Computed values

Crystal & Case & Theory & Remark & Lower limit of log10 of the uptake rate on oxidised Ru over that on SiO2 (250 °C) & Upper limit of log10 of the uptake rate on oxidised Ru over that on SiO2 (250 °C) \\
\hline
disordered RuO2 layer on Ru(0001), with 3.8 OH per nm² (a model of ruthenium's native oxide) versus amorphous SiO2 with 4.1 OH per nm² & initial uptake of MoCl5 after the inhibitor (dimethylamino)trimethylsilane (100 Pa; a full layer wherever it stays), at 10 Pa precursor & transition-state theory on optB88-vdW//r2SCAN+rVV10 (no better than guessing on published processes) & r2SCAN+rVV10 missed its lab check on sticking probabilities; first steps on ideal surfaces, not a film's selectivity; one patch of a glass that a learned potential made; the limits are for a further step that takes 1 s or no time; the slab has a lower form; this approach missed its lab check on selectivity; uptake on oxidised Ru may be too low & -2.0 & 4.2 \\